[PBEsol+SOC] O3-LiMoO2: density of states within about 0.4 eV of the Fermi level = 0.246 states/eV per atom
[MGGAC] Ba2SrMnReO8 (R3m, No. 160): density of states within about 0.4 eV of the Fermi level = 0.331 states/eV per atom, spin polarisation near the Fermi level = 99.98 %, largest spin moment on one atom = 2.148 μB
[HSE] HfNb5C3N3 (P3m1, No. 156): density of states within about 0.4 eV of the Fermi level = 0.242 states/eV per atom
[DFT-LDA] TaRh2 (P21/m, No. 11): density of states within about 0.4 eV of the Fermi level = 0.659 states/eV per atom
[GGA-PBEsol] BaZnCu2 (C2/m, No. 12) (remark: doubtful): density of states within about 0.4 eV of the Fermi level = 0.525 states/eV per atom
[r²SCAN] ordered CrIn0.5Ga0.5O4 (Imm2, No. 44): density of states within about 0.4 eV of the Fermi level = 0.304 states/eV per atom, spin polarisation near the Fermi level = 99.84 %, largest spin moment on one atom = 1.396 μB
[r2SCAN+rVV10] Hf3TaS6Te2 (C2/m, No. 12): density of states within about 0.4 eV of the Fermi level = 0.348 states/eV per atom
[PBEsol+SOC] Ir10CoNi (I4/mmm): density of states within about 0.4 eV of the Fermi level = 1.115 states/eV per atom, largest spin moment on one atom = 1.385 μB, largest orbital moment on one atom, in size = 0.091 μB
[GGA-PBEsol] EuNi2Si2 (I4/mmm, No. 139): density of states within about 0.4 eV of the Fermi level = 1.699 states/eV per atom, largest spin moment on one atom = 6.594 μB
[r²SCAN] Zr2TaRh (Cmmm): density of states within about 0.4 eV of the Fermi level = 0.828 states/eV per atom
[optB88-vdW] YbCo2 (I41/amd, No. 141) (remark: 4f moments left out): density of states within about 0.4 eV of the Fermi level = 1.296 states/eV per atom, spin polarisation near the Fermi level = -50.29 %, largest spin moment on one atom = 1.086 μB
[r²SCAN] ordered SrMnSn0.5Ge0.5 (Imma, No. 74) (remark: not the ground state): density of states within about 0.4 eV of the Fermi level = 0.503 states/eV per atom, spin polarisation near the Fermi level = -45.85 %, largest spin moment on one atom = 4.350 μB